Calculated properties

At the PBE+D3(BJ) level, AlB3N4 in Imm2 (under 1 GPa) shows an electron effective mass m* of 0.60 m₀.

According to revPBE+SOC, cubic CsPbBr3 in Pm-3m has an electron effective mass m* of 0.16 m₀.

According to GLLB-SC, YInGa4Al2N8 in Pm (uniaxial strain ∥ [100]: +1.2%) has an electron effective mass m* of 0.22 m₀.

According to GGA-PBEsol, Sr3ZrTi2O9 in P4/mmm (biaxial ε_∥ = -1%, (110) plane) has an electron effective mass m* of 0.61 m₀.

According to revPBE, Pb2HfTiO6 in P4/mmm has an electron effective mass m* of 0.79 m₀.

According to r²SCAN, rutile zinc difluoride (uniaxial strain ∥ [001]: +3%) has an electron effective mass m* of 0.44 m₀.

According to mBJ, In4Al2As5Sb in P1 has an electron effective mass m* of 0.07 m₀.

At the GGA-PBEsol level, Cd3Zn3S5Se in P3m1 shows an electron effective mass m* of 0.12 m₀.

At the GLLB-SC level, a nanosheet of Hf2SnS3Se3 shows an electron effective mass m* of 0.39 m₀.

According to PBE+rVV10L, Pb2SnTiO6 in P4mm has an electron effective mass m* of 0.52 m₀.

According to GGA-PBE, W2MoO9 in Cmmm (uniaxial strain ∥ [001]: +1.5%) (remark: doubtful) has an electron effective mass m* of 0.23 m₀.

According to GGA-PBE, rocksalt silver(I) bromide in Fm-3m has an electron effective mass m* of 0.20 m₀. In the lab, it shows an electron mass of 0.29 m_e (polaron).

At the RPBE level, NaSnP in P6_3mc (biaxial ε_∥ = +1%, (10-10) plane) shows an electron effective mass m* of 0.28 m₀.

According to PBE+D3(BJ), WMoSe4 in P-6m2 (biaxial ε_∥ = +2.4%, (0001) plane) has an electron effective mass m* of 0.73 m₀.

According to LDA, Zn4GeSiO8 in I-4 (+3.6% shear deformation between [001] and [100]) has an electron effective mass m* of 0.30 m₀.

According to WC, BiGaO3 in R3c has an electron effective mass m* of 0.60 m₀.